Computed values

Compound  Symmetry  Functional  Remark  Polycrystalline shear wave velocity [km/s]  ΘD (elastic) [K]
Si3GeC4  Amm2  PET-OMat-S (machine-learned potential)  -  6.128  895.0
orthorhombic PtIr5Mo2  Amm2  MACE-MPA-0 (machine-learned potential)  -  3.148  427.5
orthorhombic FeCrCu4Si2Se8  Amm2  MACE-MPA-0 (machine-learned potential)  -  1.959  234.9
MgCd2Y4Ag  I4mm  PET-MAD-S 1.6 (machine-learned potential)  -  2.202  247.4
Sr4As2ClBr  P2/m  DFT-PBEsol  -  2.135  224.2
monoclinic Zn8Au3CdCa4  Cm  MACE-MPA-0 (machine-learned potential)  -  1.817  221.4
orthorhombic GaCu12Ge3  Fmm2  PET-OMAD-S (machine-learned potential)  -  2.206  321.0
tetragonal AgZnRh4Sc2B  I4mm  DFT (r2SCAN)  -  2.484  341.1
orthorhombic Pt4Ni3Fe2  Fmm2  PET-OMat-S (machine-learned potential)  -  2.358  329.8
tetragonal Mo5TiN6  I4/mmm  MACE-MPA-0 (machine-learned potential)  -  3.545  517.1
triclinic In4Al8Fe9  P1  PET-OMat-S (machine-learned potential)  -  3.070  413.7
BaSrAl4S8  C222  DFT (r2SCAN)  -  2.836  321.9
hexagonal RuNi7  P-6m2  MACE-MPA-0 (machine-learned potential)  -  3.102  459.8
tetragonal Co2KSe2  I4/mmm  DFT (r2SCAN)  doubtful: it relaxed to a cell whose proportions differ from the given one's by over 8%  2.155  259.4
orthorhombic CuAgSrBaO4  Pmmm  DFT-PBEsol  -  2.939  398.5
W2Co3CuNi2  C2  SevenNet-0 (machine-learned potential)  doubtful: it relaxed to a cell whose proportions differ from the given one's by over 8%  2.176  318.6